{"compound": "BaSrTeO5", "space_group": "Pnma", "method": "r2SCAN meta-GGA", "density [g/cm³]": 6.15, "energy above competing phases [meV/atom]": 27, "cohesive energy [eV/atom]": 4.85}
{"compound": "HfOS", "space_group": "P213", "method": "r2SCAN meta-GGA", "density [g/cm³]": 8.21, "energy above competing phases [meV/atom]": -4, "cohesive energy [eV/atom]": 6.86}